Simulation summary

We ran PBEsol+D3 on triclinic SnIn5As3Te (space group P1, no. 1) (remark: doubtful: it includes the strain energy of another functional's geometry) and found that its formation energy per atom is -0.16 eV atom⁻¹.